First-principles data

TASK predicts that interstitial C near SiO2 on the (0001)/(000-1) faces of 4H-SiC, model 3 (depth 1.5 Å in 4H-SiC, interface 1, (0001) Si-face 4H-SiC against SiO2, 2 C + 1 Si coordinated (charge +2), 1 C + 3 Si coordinated (charge -2)) (remark: one site in one model; shallow levels aren't counted; the defect moves or rebonds away from this site; its depth differs with its charge) has a stable charge with the Fermi level at the VBM of 4H-SiC of 1 e and a stable charge with the Fermi level at the CBM of 4H-SiC of -2 e.